Crystal, Symmetry, Method, Result
Ca2LaSbO6, P2_1/c, r2SCAN, m_e* at 10° from the ab-plane normal 0.75 m0; m_e*[010] 0.92 m0; electron effective mass m_e* at 10° from a 1.2 m0
Sc2WO6, P321, r2SCAN, electron mass m* in the basal (ab) plane 2.7 m0; m_e* along c 1.7 m0